First-principles data

compound; space group; case; theory; remark; result
Pb3SnSe3S; Cm; -; HISS; doubtful: the cells may differ in a second way, such as a distortion that only some of them made, so their differences needn't come from the stated change; harmonic average of the effective mass of holes over crystal directions 0.139 m_0
NbTi2C2; R-3m; -; HSE06; -; D(E) averaged from about 0.2 eV below to about 0.2 eV above E_F 0.631 states/eV per atom
ZrCuAg; I4mm; -; r²SCAN+SOC; -; enthalpy of formation 0.0 eV atom⁻¹
Mg3RhGa2; Immm; -; PBEsol; without LO-TO splitting; top zone-centre optical mode 300 cm-1
TiSeTe; C2/m; -; HSE06; -; calculated band gap 0.0 eV
LaCu2BiO2S2; P4mm; -; HSE06; -; minimum optical phonon frequency ω_min at the Γ point (imaginary modes negative) 47.01 cm-1
Ti2Rh2Co3Ni; Fmmm; -; HISS; -; average volume per atom 12 Å^3/atom
NbNi5; P-62m; -; LDA; -; D(E) averaged from about 0.2 eV below to about 0.2 eV above E_F 0.841 states/eV per atom
Mo2Ru3Cu2Rh; Amm2; -; PET-OMat-S (machine-learned potential); -; enthalpy of formation 0.1 eV atom⁻¹
MgNi3B; Pm-3m; -; HSE06; -; calculated band gap 0.0 eV
LuMgNO; P4/mmm; lattice fixed to that of LuFeNO; r2SCAN; -; minimum optical phonon frequency ω_min at the Γ point (imaginary modes negative) -59.22 cm-1
TeSeO6; R-3; -; r²SCAN+D3(BJ)-ATM; -; low-frequency dielectric constant 17
Li2ZnBr2Cl2; Cmm2; -; SG4; -; electron effective mass 0.40 m_0
HfNb2Mo; P4/mmm; +4.5% shear strain between [001] and [100]; PBEsol; without LO-TO splitting; top zone-centre optical mode 231 cm-1
bulk Janus 3R-MoSSe; -; 4 GPa; r²SCAN+D3(BJ); -; "lattice constant a 3.205 Å; lattice parameter c 18.07 Å; crystal density 6.417 g/cc; average nearest-neighbor distance 2.431 Å; minimum distance from Se to its nearest neighbors 2.507 Å; longest Se bond length in the first coordination shell 2.507 Å"
TiTa2Mo6; P-31m; -; LAK; -; D(E) averaged from about 0.2 eV below to about 0.2 eV above E_F 0.692 states/eV per atom